| compound | symmetry | theory | remark | lowest optical phonon at the zone centre (negative if imaginary) [cm⁻¹] |
|---|---|---|---|---|
| monoclinic Cu5NiPt4 | C2/m | EAM (force field) | - | 54.32 |
| tetragonal Zn3La2Ba | P4/mmm | PET-OMAD-S (machine-learned potential) | doubtful: it relaxed to a cell whose proportions differ from the given one's by over 8% | 51.09 |
| orthorhombic IrCaSr2 | Pnma | PET-OMat-S (machine-learned potential) | - | 41.16 |
| orthorhombic PdSc3O | Cmcm | SevenNet-l3i5 (machine-learned potential) | - | 53.46 |
| trigonal NiCo3Rh2 | P3m1 | SevenNet-0 (machine-learned potential) | - | 56.93 |
| Ti2NbZn3 | P4/mmm | PBEsol | - | 104.8 |
| hexagonal MnNbAs | P-62m | PET-OMat-S (machine-learned potential) | not the ground state | 92.27 |
| tetragonal Y4Ge2N | I4/mmm | PBEsol | - | 96.09 |
| rhombohedral In4CdAs4Se | R3m | PET-OMAD-S (machine-learned potential) | - | 29.35 |
| orthorhombic Ag2ClF2 | Fddd | PBEsol | - | -31.53 |
| K2NaCrH6 | Fm-3m | MACE-MPA-0+D3(BJ) (machine-learned potential) | - | 131.6 |
| monoclinic Sn4AuPd2 | C2/m | PET-OMat-S (machine-learned potential) | - | 40.08 |
| orthorhombic Ag3AuLa3 | Imm2 | MACE-MPA-0 (machine-learned potential) | - | 28.18 |
| rhombohedral SnPb4S2Se3 | R-3m | SevenNet-0 (machine-learned potential) | - | 11.80 |
| AuInTe2 | P21 | PBEsol | - | 30.31 |
| Y3AuAl3Ge2 | P-62m | PBEsol | - | 71.60 |
| tetragonal MoNb2 | I4/mmm | MACE-MPA-0 (machine-learned potential) | - | 178.9 |
| orthorhombic Na2CsH2F | Immm | PET-MAD-S 1.6 (machine-learned potential) | doubtful: it relaxed to a cell whose proportions differ from the given one's by over 8% | 81.65 |
| hexagonal GaCo3Sc2 | P63/mmc | PET-OMat-S (machine-learned potential) | doubtful: it relaxed to a cell whose proportions differ from the given one's by over 8% | 85.26 |
| tetragonal IrRuCaSi2 | I-4m2 | PBEsol | - | 161.3 |
| monoclinic Zn3Rh2Mg | P21/m | SevenNet-0 (machine-learned potential) | - | 47.47 |
| monoclinic W2S3Te | P2/m | rVV10 | - | 20.43 |
| orthorhombic Cu2Pt3Co | Pmm2 | EAM (force field) | - | 54.62 |
| orthorhombic PbInClI2 | Cmcm | rVV10 | - | 19.49 |
| monoclinic Al4Cu3Ag2Ti | Cm | PBEsol | - | 68.89 |
| trigonal LiCsTeCl6 | P312 | PBEsol | - | 38.02 |
| tetragonal Cu2PdY3 | P4/mmm | PBEsol | - | 68.75 |
| HfZrCoSi2 | C2/m | PET-OMat-S (machine-learned potential) | - | 98.81 |
| tetragonal Cu7Ag2 | I4/mmm | MACE-MPA-0 (machine-learned potential) | - | 51.03 |
| rhombohedral AlTa2C | R3m | PBEsol | - | 138.5 |
| orthorhombic ScAsSe | Pnma | PET-OMAD-S (machine-learned potential) | - | 89.35 |
| monoclinic Bi4S5Se | C2/m | PBEsol | - | 26.21 |